Within r2SCAN meta-GGA, Co4PtGa5 (P4/mmm) is found to have a minimum Co–Ga interatomic distance of 2.46 angstrom and a minimum Pt–Ga interatomic distance of 2.67 angstrom.